r²SCAN gives LiHf3N4 (Pm-3m) a root-mean-square Fermi velocity of 10.29 10⁵ m/s, a plasma frequency along a of 5.34 eV, a plasma frequency along b of 5.34 eV and a plasma frequency along c of 5.34 eV. r²SCAN predicts that the (10-17) surface of BaMg4SnSb2 (R-3m) has a surface energy of 0.6 J/m². an index that was given by hand gives Re2AlB2 (Cmmm) (gap: HSE06) (remark: with an index that was given by hand) a mask's difference in best focus between two pitches of 5.1 nm, a thickness for an optical density of 3 at 193 nm of 48 nm, a contrast of the mask's dense lines of 96.3 %, a film's refractive index n at 193 nm of 2.22 and a film's extinction coefficient k at 193 nm of 2.15. r²SCAN gives TiWO5 (C2/m) a shear modulus of 59 GPa and a Young's modulus of 157 GPa. r²SCAN gives Ti2Ta (P6/mmm) a shear modulus of 50 GPa and a Young's modulus of 135 GPa. r²SCAN predicts that Y4CuGa12 (Im-3m) has a net moment of 0.0 μB per atom. GGA-PBEsol gives LaAg8Ga4 (I4/mcm) a computed band gap of 0.0 eV. r2SCAN, with a core hole predicts that Ba2Fe2GeO7 (P21) (element: O) has a mean O 1s binding energy with a core hole of 528.79 eV and a range of the O 1s binding energies over the sites of 1.61 eV. r2SCAN+rVV10 gives TmAsS (Pnma) a density of 7.77 g/cm³, an energy above competing phases of -74 meV/atom and a states at Fermi level of 0.01 per eV per atom. r²SCAN predicts that BaNiO3 (P63cm) (temperature: 300) has a lattice thermal conductivity along c at 300 K by the Boltzmann equation in r2SCAN of 36.70 W/(m K). r2SCAN+rVV10 predicts that Au3Ge5P6 (I-43m) has a net moment of 0.0 μB per atom. r2SCAN+rVV10 gives SnBi3Sb6 (R3m) (wavelength: 633, thickness: 10) a yellowness b* of -2, a chroma C* of 3, a share of sunlight that a flat surface absorbs of 30 %, a transmittance of daylight through a film 10 nm thick of 8 %, a width of the hyperbolic range of photon energy of 0.00 eV and a contrast of the reflectance between polarisations at 633 nm of 4 points. r²SCAN predicts that CsCo2P2 (I4/mmm) has a density of 5.24 g/cm³, an energy above competing phases of -70 meV/atom, a cohesive energy of 3.95 eV/atom and a states at Fermi level of 0.38 per eV per atom. r2SCAN+rVV10 predicts that ScSiTe3 (R-3) (temperature: 300) has a lattice thermal conductivity in its best direction at 300 K by the Boltzmann equation in r2SCAN of 6.73 W/(m K), a mean lattice thermal conductivity with one isotope of each element at 300 K by the Boltzmann equation in r2SCAN of 5.00 W/(m K), a share of the heat-carrying phonons' scattering that is by four-phonon collisions at 300 K by the Boltzmann equation in r2SCAN of 6.0 %, a free path beyond which half of the heat is carried at 300 K by the Boltzmann equation in r2SCAN of 65.8 nm, a lattice thermal conductivity along a at 300 K by the Boltzmann equation in r2SCAN of 6.73 W/(m K) and a lattice thermal conductivity along b at 300 K by the Boltzmann equation in r2SCAN of 6.73 W/(m K). r²SCAN predicts that the (201) surface of beta-Ta (P42/mnm) has a work function of 4.0 eV. In experiments on Ta (Im-3m), the work function is 4.2 eV (thermionic cathode). GGA-PBEsol gives Zr4NbGe2Si (I4/mcm) an energy of formation of -0.8 eV per atom.